We ran HSE06-D3(BJ) on r2SCAN+rVV10 geometries on one H2 molecule on free-standing graphene with a six-atom hole (one ring) whose 6 rim atoms are replaced by O (remark: r2SCAN+rVV10 missed its lab check on the few such cases measured; partly strain, at r2SCAN+rVV10's lattice constant) and found that its transition-state energy E_TS for crossing the membrane, relative to the free gas is 0.010 eV and its penetration barrier relative to the physisorption minimum is 0.080 eV. We ran HSE06-D3(BJ) on r2SCAN+rVV10 geometries on one NO molecule on freestanding O-doped porous monolayer h-BN (one N and the three adjacent atoms removed, O substituting for the 6 rim atoms) (remark: r2SCAN+rVV10 missed its lab check on the few such cases measured; partly strain, at r2SCAN+rVV10's lattice constant) and found that its transition-state energy E_TS for crossing the membrane, relative to the free gas is 0.61 eV.